r2SCAN+SOC predicts that p-type carriers in orthorhombic Y₃BiO₆ in Cmc2₁, no. 36 has a thermoelectric power (TEP) at 900 K with doping of 1e+18 per cubic centimetre of 724 uV/K, a thermoelectric power (TEP) at 900 K with doping of 1e+19 per cubic centimetre of 526 uV/K, a thermoelectric power (TEP) at 900 K with doping of 1e+20 per cubic centimetre of 330 uV/K and a thermoelectric power (TEP) at 900 K with doping of 1e+21 per cubic centimetre of 145 uV/K.
HSE06+SOC predicts that p-type carriers in zinc-blende beryllium selenide has a thermoelectric power (TEP) at 900 K with doping of 1e+18 per cubic centimetre of 652 uV/K, a thermoelectric power (TEP) at 900 K with doping of 1e+19 per cubic centimetre of 454 uV/K, a thermoelectric power (TEP) at 900 K with doping of 1e+20 per cubic centimetre of 264 uV/K and a thermoelectric power (TEP) at 900 K with doping of 1e+21 per cubic centimetre of 115 uV/K.